Computed values

Crystal	Case	Theory	Remark	Segregation energy, sixth layer → adatom position, negative if favourable [eV]	Segregation energy from the sixth atomic layer to the top atomic layer (a site that bears an adatom), negative if favourable [eV]	Segregation energy from the sixth atomic layer to the top atomic layer (a threefold site), negative if favourable [eV]	Segregation energy from the 6th to the 2nd atomic layer, negative if favorable [eV]	E(layer 3) − E(layer 6) [eV]
clean Ge(111)-2×2 with adatoms	neutral Ga atom on Ge's site, 1.66 nm² cell	rev-vdW-DF2//r2SCAN+rVV10	r2SCAN+rVV10 missed its lab check; may include the trapping of the dopant's carrier	-0.15	0.04	0.27	0.41	-0.14